First-principles data

When an ordered In0.4Al0.6P0.6Sb0.4(11-20) slab (R3m, #160) (8.3 Å film) is calculated with DFT (r2SCAN), the ionization potential (IP) is 5.22 eV.